Simulation summary

According to r2SCAN+rVV10, β-INZr (evaluated at temperature T = 600 K) has a percentage ratio of third-order to harmonic forces under classical thermal sampling of 18, a percentage contribution of four-phonon processes to the scattering of heat-carrying phonons of 8 and a percentage of lattice thermal conductivity from wave-like tunnelling of 3. At the r2SCAN level, Ca3Ta2O8 (I41/a) (at 300 K) shows a percentage ratio of third-order to harmonic forces under classical thermal sampling of 15, a percentage contribution of four-phonon processes to the scattering of heat-carrying phonons of 6 and a percentage of lattice thermal conductivity from wave-like tunnelling of 36.